| Crystal | Functional | Remark | Result |
|---|---|---|---|
| tetragonal NbP(001)/hexagonal LiO(10-12) interface | r2SCAN+rVV10 with HSE06 band edges | this method failed a lab check: a barrier's change between two metals on one substrate | Schottky barrier Φ_n 1.26 eV; Schottky barrier Φ_p 3.10 eV |
| cubic CsH(100)/orthorhombic K2S3(110) junction | r2SCAN+rVV10 | - | work of separation (WoS) 0.208 J m⁻²; shortest nearest-neighbour distance across the interface 2.73 Å; interface dipole -0.174 eV |
| tetragonal Nb5Te4(110)/body-centered cubic Ta(100) junction | r2SCAN+rVV10 | - | work of separation (WoS) 1.99 J m⁻²; shortest nearest-neighbour distance across the interface 2.68 Å; contact potential difference Φ(film) − Φ(substrate) 0.101 eV |
| F-43m SiC(100) on Pbcn CaB2O4(101) | r2SCAN+rVV10 | - | work of separation (WoS) 1.65 J m⁻²; shortest nearest-neighbour distance across the interface 1.63 Å; interface dipole 2.08 eV |